{"formula": "thermal ALD of TiSi2 on Si-terminated C49-TiSi2(021) (axes a < c < b) from Ti(N(CH3)2)3Cp, then Si3H8", "case": "doses: 10 Pa for 2 s then 100 Pa for 10 s, with 5 s purges", "xc": "a mean-field microkinetic model on optB88-vdW//rev-vdW-DF2 (worse than guessing on published processes)", "remark": "this model missed its lab check; the model has no sink for the precursor's carbon, so any that stays limits growth; no growth of TiSi2, with solid SiC favoured; that may be false, as this functional puts deposition too far uphill", "net Si growth per cycle at 200 °C [atoms/nm²]": 0.00, "net Ti growth per cycle at 200 °C [atoms/nm²]": 0.00, "net Si growth per cycle at 400 °C [atoms/nm²]": 0.00, "net Ti growth per cycle at 400 °C [atoms/nm²]": 0.00}